First-principles data

r²SCAN+rVV10 gives Ni2 cluster on H-terminated Si(111) (one H per top Si atom) (best structure found, including reacted configurations) (remark: this method missed its lab check; it reacts with the surface, and a lower structure may well be missing) an excess energy per atom relative to the bulk metal of 1.09 eV and an average energy per atom needed to remove all atoms of the cluster from the surface to vacuum as free atoms of 3.76 eV.